Formula  Symmetry  Case  Functional  Remark  Result  lab value
C15 Laves phase Pd2Ba  -  copper at the palladium position, 1 out of 16  DFT-r2SCAN  doubtful  electronic density of states near the Fermi level (within about 0.4 eV) 0.290 states/eV per atom  -
orthorhombic Au2La  Imma  neutral lanthanum vacancy, La-rich case, periodic cell with 24 atoms  SCAN  doubtful: it includes the strain energy of another functional's geometry  formation energy 3.9 eV  -
orthorhombic MoW2Ge2Si4  Fmm2  neutral germanium-on-silicon antisite (next to 4 Ge, 1 Mo, 1 Si and 4 W), 27-atom simulation cell, with respect to the elemental phases  PET-OMat-S (machine-learned potential)  -  formation energy 0.6 eV  -
trigonal SnSi5C6  P3m1  gallium at the silicon position (site 1 of 5), 1 out of 15  SCAN  doubtful  M_tot per cell 0.252 μB; largest atomic spin magnetic moment 0.032 μB  -
Ba2NaOsO6  Fm-3m  Cs substituting for Ba, 1 in 8  DFT-r2SCAN  doubtful  electronic density of states near the Fermi level (within about 0.4 eV) 0.303 states/eV per atom; spin polarization ratio near the Fermi energy 70.28 %; M_tot per cell 2.908 μB  -
orthorhombic ordered W0.5Mo0.5  Cmmm  neutral molybdenum vacancy, supercell size: 32 atoms  DFT-PBE  -  average outward displacement of the defect's nearest neighbors -0.018 Å; maximum host-atom displacement 0.029 Å  -
rutile titanium dioxide  P42/mnm  (001) slab, 8.9-Å-thick slab  HSEsol  -  electron affinity χ 3.5 eV  TiO2 (rutile, P42/mnm): electron affinity 3.9 eV (approximate)
Hf2Zr4CN5  P3m1  neutral C-on-N antisite (site 2 of 5), 36-atom cell  DFT-PBEsol  -  electronic density of states near the Fermi level (within about 0.4 eV) 0.277 states/eV per atom  -
orthorhombic ordered Sn0.5Si0.5  Imm2  -  DFT-HSE06  doubtful: it includes the strain energy of another functional's geometry  ΔH_mix from the I4/mmm end members Si and Sn 114.2 meV/atom  -
hexagonal germanium dioxide (GeO2)  P63/mmc  -  DFT-PBE  doubtful: it includes the strain energy of another functional's geometry  formation enthalpy -1.3 eV atom⁻¹  GeO2 (phase not stated): formation enthalpy -580 kJ/mol (298 K)
monoclinic ZnMg2O3  C2/m  neutral zinc vacancy, 36-atom simulation cell, with respect to the elemental phases  DFT-PBE  -  formation energy 4.8 eV  -
A-type yttrium oxide  P-3m1  (11-20) slab, 5.5-Å-thick slab  RPBE  -  electron affinity χ 1.0 eV  Y2O3 (Ia-3): electron affinity 1.84 eV
wurtzite aluminum arsenide  P63mc  (11-20) slab, 10.0-Å-thick slab  PET-OMAD-S (machine-learned potential)  -  γ_surf 0.7 J/m^2  -
monoclinic Al6AsP2Sb3  Cm  (010) slab, 6.2-Å-thick slab  DFT-PBE  doubtful: it includes the strain energy of another functional's geometry  γ_surf 0.7 J/m^2  -
orthorhombic germanium telluride (GeTe)  Ibam  -  HSE06@PBE  doubtful: the step to a band edge, which was taken from another method's bands, may not hold here  calculated E_g^dir 0.566 eV  -
trigonal MoSeTe  P3m1  2D slab, 2 monolayers  HSE06@PBE  -  calculated band gap E_g 1.2 eV  -
InGaSSe  R3m  sheet, 1 layer  PBE+D3(BJ)  -  mean nearest-neighbour distance 2.508 Å; vertical height h between the lowest and highest atoms 5.024 Å; unit-cell parameter a 3.817 Å  -
tetragonal CdGeBi2  P-4m2  -  SCAN  -  electronic density of states near the Fermi level (within about 0.4 eV) 0.441 states/eV per atom  -
Si4C3Ge  P63mc  neutral Si-on-C antisite, 32-atom cell, from the pure elements  PBE+D3(BJ)  doubtful: it includes the strain energy of another functional's geometry  formation energy 1.6 eV  -
monoclinic calcium diantimonide (CaSb2)  P21/m  (010) slab, 6.4-Å-thick slab  PW91  -  E_vac − E_F 4.1 eV  -
Zr2PtNi  P21/m  -  MACE-MPA-0 (machine-learned potential)  -  formation enthalpy -0.8 eV atom⁻¹  -
monoclinic ordered Mg0.25Cd0.25Zn0.5Te  Cm  (010) slab, 11.2-Å-thick slab  DFT-PBE  -  valence band maximum below the vacuum level 5.4 eV  -
hexagonal ordered GaTe0.5Se0.5  P63mc  2D slab, 3 monolayers  r2SCAN+D3(BJ)  doubtful  electron affinity χ 3.7 eV  -
monoclinic SbNbSe4  P2/m  2D slab, 1 ML  rVV10  -  E_vac − E_F 5.4 eV  -